First-principles data

| compound | symmetry | measured | method | calculated smallest direct gap [eV] |
|---|---|---|---|---|
| SnSSe | Pm | - | GLLB-SC | 1.599 |
| SnO | Pmn21 | SnO (P4/nmm): smallest direct gap = 2.5 eV | r²SCAN+rVV10 | 2.328 |
| W2MoS6 | Cm | - | PBE+D3(BJ) | 1.298 |
| Ga2AlAs2Sb | Pmn21 | - | HSE06@PBE | 1.298 |